Calculated properties

We ran RPBE ΔSCF on r²SCAN+rVV10 geometries on a C atom (bonded to 2 H, O and C) of intact adsorbed EtOH on Mo(110), with half a layer of O in threefold hollows (2×1) (coverage 0.89 per nm²) and found that its core-level C 1s binding energy (from the Fermi level, calibrated to one measured line) is 286.77 eV.
We ran ωB97M-V/SMD//B3LYP-D4 on the third transition state in the aqueous cleavage of the Si-N bond of Si(NHSiH3)2F-NHSiH3 (a cluster model of silicon nitride) by water (helped by H2PO4⁻) (3 further explicit waters, etchant at 1 mol/L, associative path; at this point: H transfer) and found that its Si-N Wiberg bond order (bond to the leaving group) is 0.72, its intrinsic atomic orbital charge on the central Si is 1.76 e and its intrinsic atomic orbital charge on the leaving N is -1.14 e.
We ran r²SCAN+rVV10 on a Ga atom (bonded to H and 3 Cl) of intact adsorbed GaCl3 on Si(100)-(2×1), with one H on each dimer atom (coverage 0.85 per nm²) (remark: at best metastable, as a reacted form is lower) and found that its bond length Ga-H is 1.81 Å, its shortest bond length Ga-Cl is 2.12 Å, its longest bond length Ga-Cl is 2.14 Å and its height above the adsorbate-free surface's top heavy atom is 2.6 Å.
When the reaction hfac* + O* → CF3C(O)CC(CF3)O* + OH* on Cu(111) (hfac: hexafluoroacetylacetonate) is calculated with harmonic transition-state theory on r²SCAN+rVV10//rev-vdW-DF2 (remark: the same calculation in rev-vdW-DF2 missed its lab check on barriers), the log10 of the forward rate constant in s⁻¹ (200 °C, per site at unit coverages) is 5.6, the log10 of the forward rate constant in s⁻¹ (300 °C, per site at unit coverages) is 6.7, the log10 of the forward rate constant in s⁻¹ (400 °C, per site at unit coverages) is 7.6 and the log10 of the backward rate constant in s⁻¹ (300 °C, per site at unit coverages) is 4.5.
We ran rev-vdW-DF2//r²SCAN+rVV10 on the reaction O-H* + (O)2Zr(C5H5)(NMe2)* → (O)3Zr(C5H5)* + HNMe2 (later ligand exchange; following O-H* + ZrCp(NMe2)3 → O-Zr(C5H5)(NMe2)2* + HNMe2 and then O-H* + O-Zr(C5H5)(NMe2)2* → (O)2Zr(C5H5)(NMe2)* + HNMe2; the grafted Zr is bonded to three O of the surface) on m-ZrO2(-111) surface hydroxylated with 4.5 bridge-bonded OH per nm² (in-plane supercell area 1.33 nm²) (remark: r2SCAN+rVV10 missed its lab check on barriers) and found that its activation barrier is 1.03 eV, its reverse barrier (from the adsorbed products) is 0.69 eV and its overall barrier (largest rise from any state to a later one, desorption included) is 1.23 eV.
We ran rev-vdW-DF2 on BN* dissociation to B* and N* on the Al/Ni-terminated NiAl(110) surface and found that its B-N distance in the transition state (breaking bond) is 2.21 Å, its magnitude of the transition state's imaginary frequency (rigid slab) is 123 cm-1, its net Bader charge on the adsorbate in the transition state is -2.46 e and its zero-point correction to the forward barrier is -0.05 eV.
We ran optB88-vdW//PBE0-D3(BJ) on the gas-phase reaction cyclo[CH(SiCl3)CHCHCHCH] → cyclo[C(SiCl3)CHCHCHCH] + H (remark: not checked against measurements) and found that its reaction enthalpy at 298 K is 339.6 kJ/mol.
We ran r²SCAN with semicore states on an O atom (bonded to 2 In and 1 Ga at 1.90 to 2.05 Å) in amorphous InGaO_x (In/Ga = 3/1) (defect-free, melt-quenched sample 1) (remark: such values missed their lab check; a learned potential made the glass) and found that its quadrupole coupling C_Q of ¹⁷O is 5.85 MHz.
When an O atom (bonded to 2 In and 1 Ga; 3.92 Å from the defect) at an O vacancy holding two H (charge +2; as one H on metal and a hydroxyl; the missing O was bonded to 3 In and 1 Zn; nearest metals In at 2.1 Å, In at 2.1 Å, In at 2.6 Å, Zn at 2.7 Å and Ga at 3.2 Å) in amorphous InGaZnO4 (cooled at 3 K/ps) is calculated with r2SCAN meta-GGA (remark: not checked against measurements; a learned potential made the glass; without the cell's charged background, about 0.2 eV higher per unit of positive charge; with the core hole its sign may differ), the initial-state O 1s binding-energy shift (relative to its element's mean in the defect-free film) is 0.09 eV and the initial-state O 1s binding-energy shift (relative to the same atom without the defect) is 0.24 eV.
We ran ωB97X-D3(BJ) on gaseous triazole⁺ (doublet, cation of: 1,2,4-triazole) and found that its Hirshfeld charge on each CH group is 0.38 e, its least positive Hirshfeld charge on one N atom that bears no H is -0.12 e, its most positive Hirshfeld charge on one N atom that bears no H is 0.04 e, its Hirshfeld charge on the NH group is 0.32 e, its Hirshfeld spin population on each CH group is 0.29 and its lowest Hirshfeld spin population on one N atom that bears no H is -0.03.
When Y_Si in β-Si3N4 (charge 0, spin 1/2, about Cs symmetry, nucleus: N with 3 Si at 1.75 to 1.78 Å, 2.84 Å from the atom with the most spin, mean of 2 alike) is calculated with HSE06 hybrid DFT, the isotropic ¹⁴N hyperfine coupling a is 7.42 MHz, the axial ¹⁴N hyperfine coupling b (A∥ = a + 2b) is 5.35 MHz, the quadrupole coupling eQVzz/h of ¹⁴N is -1.29 MHz, the field-gradient asymmetry η is 0.06, the net spin on the atom (in its Voronoi cell) is 0.094 electrons and the net s spin on the atom (in its PAW sphere) is 0.004 electrons.
We ran HSE06 hybrid DFT on the O-site N dopant in amorphous InGaZnO (In/Ga/Zn = 5/1/6) (parent site O, CN = 3: Ga (1.83 Å), Zn (1.90 Å), In (2.20 Å)) (remark: a learned potential made the glass; not checked against measurements, and a related check on crystals missed; a single hole may be bound too weakly; one site in one model) and found that its effective correlation energy U is 0.07 eV.